Computed values

## 4H-SiC, Cl_C, 4H polytype, C(h) site, q = +3, no phonon-carrier scattering, defect concentration 1×10²⁰ cm⁻³, directionally averaged
PBEsol (partly with r2SCAN force constants) + T-matrix and Boltzmann transport results
remark: the same calculation in r2SCAN missed its lab check on dopants that give free carriers; the defect's scattering is probably a little low; from a small supercell, whose images affect the defect strongly
phonon thermal conductivity k_ph at 300 K for a Casimir length of 20 nm: 23.5 W/m-K
phonon thermal conductivity k_ph at 300 K for a Casimir length of 100 nm: 49.1 W/m-K
phonon thermal conductivity k_ph at 300 K for a Casimir length of 1000 nm: 98.5 W/m-K